| Crystal | Space group | Case | Method | Remark | Calculated VBM–CBM gap [eV] | expt. |
|---|---|---|---|---|---|---|
| ordered In0.25Al0.625Ga0.125Te0.5S0.5 | Cm | +2.4% biaxial strain in the (100) plane | B3LYP | - | 1.3 | - |
| Nb3Ru5Ir4 intermetallic | Pmmm | - | HSE | - | 0.0 | - |
| barium copper manganese selenide BaCuMnSe3 | P2_1/m | - | GGA-PBEsol | - | 0.0 | - |
| C12H11Cl3CoN6 | P-1 | at 3 GPa | HSE06+D3(BJ) | - | 3.7 | - |
| C2H6Zn | P21/c | - | DD-RSH-CAM | - | 7.1 | - |
| aluminum arsenide AlAs | I4/mmm | - | HSE | - | 0.0 | AlAs (zincblende, F-43m): band gap = 2.15 eV (298 K) |
| Pb2ZrTiO6 | Pmm2 | +1.5% biaxial strain in the (001) plane | PBE0 | - | 4.1 | - |
| KBe4As3 | P4/mmm | - | GGA-PBEsol | - | 0.3 | - |
| K2SI3Br3 | Fmm2 | - | r²SCAN | - | 0.8 | - |
| CrBiTe2 | R-3m | at 3 GPa | GGA-PBEsol | - | 0.0 | - |
| ordered WS1.5Te0.25Se0.25 | Pm | - | HSE06+D3(BJ) | - | 1.1 | - |
| ordered Sn0.25Si0.75 | P-4m2 | - | GGA-PBEsol | doubtful: the gap is so narrow that the bands may be crossed or inverted | 0.1 | - |